Calculations on the (110) surface of SrCaHgP2 (Cmc21) (12.3 Å film) with hybrid DFT (HSE06) yield a computed band gap of 1.3 eV.

Calculations on laurionite-type HIOPb with r2SCAN+rVV10 yield a computed band gap of 3.2 eV.